First-principles data

* perovskite SrTiO3 with 1 Y for Ti and 1 interstitial H in 8 formula units, lowest arrangement found, stress-free, space group P1: r²SCAN+rVV10 (remark: not checked against measurements) average length of the bonds to strontium 2.711 Å, shortest nearest-neighbour bond length at Sr sites 2.461 Å, effective number of neighbours coordinating strontium 10.0, maximum displacement of strontium atoms from their ideal sites 0.32 Å, average length of the bonds to titanium 1.932 Å, shortest nearest-neighbour bond length at Ti sites 1.818 Å
* gas-phase dissociation GaMe(tBu) → Ga(tBu) + CH3: ωB97M-V//ωB97X-D3(BJ) (remark: not checked against measurements) BDE at 0 K 1.45 eV
* Pb at the fcc Cu Σ5 (210)[001] symmetric tilt GB, substituting on the most open Cu site, one solute atom per 0.86 nm²: r2SCAN meta-GGA (remark: this method missed its lab check) E$_{seg}$ relative to a substitutional site in bulk Cu (negative if bound) -1.19 eV
* IGZO (P2/m), point defect Fe$_{Ga}$, Ga and Zn ordered in rows, charge 0, spin 5/2, about Cs symmetry, nucleus: Fe with 5 O at 1.89 to 2.17 Å, part of the defect and with the most spin: HSE06 hybrid DFT atomic spin population (Voronoi partitioning) 4.253 electrons, site-projected net spin of s character (PAW sphere) 0.013 electrons, N$_{p}$↑ − N$_{p}$↓ in the atom's PAW sphere 0.046 electrons, integrated d spin density inside the atomic PAW sphere 4.138 electrons